Computed values

We ran r2SCAN on AgCuZnSiTe4 [I-4, #82] and found that its lattice thermal conductivity in its best direction at 300 K by the Boltzmann equation in r2SCAN is 3.01 W/(m K). When chalcopyrite MgSiP2 [I-42d] is calculated with r2SCAN+rVV10, the lattice thermal conductivity in its best direction at 300 K by the Boltzmann equation in r2SCAN is 25.86 W/(m K). We ran r2SCAN on Ga4V2O9 [C2/m, #12] (temperature: 300) (remark: without scattering by spins) and found that its lattice thermal conductivity in its best direction at 300 K by the Boltzmann equation in r2SCAN is 16.25 W/(m K), its mean lattice thermal conductivity with one isotope of each element at 300 K by the Boltzmann equation in r2SCAN is 13.45 W/(m K), its lattice thermal conductivity along a at 300 K by the Boltzmann equation in r2SCAN is 11.51 W/(m K), its lattice thermal conductivity along b at 300 K by the Boltzmann equation in r2SCAN is 16.25 W/(m K) and its lattice thermal conductivity along c at 300 K by the Boltzmann equation in r2SCAN is 12.53 W/(m K). We ran r2SCAN on TiSn2O4 [P4_2/mbc, #135] and found that its lattice thermal conductivity in its best direction at 300 K by the Boltzmann equation in r2SCAN is 5.64 W/(m K). We ran r2SCAN+rVV10 on CuBe2GaTe4 [I-4] (temperature: 300) and found that its lattice thermal conductivity in its best direction at 300 K by the Boltzmann equation in r2SCAN is 19.62 W/(m K), its mean lattice thermal conductivity with one isotope of each element at 300 K by the Boltzmann equation in r2SCAN is 19.94 W/(m K), its share of the heat-carrying phonons' scattering that is by four-phonon collisions in r2SCAN with dispersion forces at 300 K is 9.3 %, its free path beyond which half of the heat is carried at 300 K by the Boltzmann equation in r2SCAN is 228.4 nm, its lattice thermal conductivity along a at 300 K by the Boltzmann equation in r2SCAN is 19.62 W/(m K) and its lattice thermal conductivity along b at 300 K by the Boltzmann equation in r2SCAN is 19.62 W/(m K). We ran r2SCAN on TlSbO4 [P21/c] and found that its lattice thermal conductivity in its best direction at 300 K by the Boltzmann equation in r2SCAN is 8.62 W/(m K). When CaZnF4 [I41/a] is calculated with r2SCAN, the lattice thermal conductivity in its best direction at 300 K by the Boltzmann equation in r2SCAN is 2.34 W/(m K). We ran r2SCAN on ZrSnO4 [Cmmm, #65] and found that its lattice thermal conductivity in its best direction at 300 K by the Boltzmann equation in r2SCAN is 39.20 W/(m K).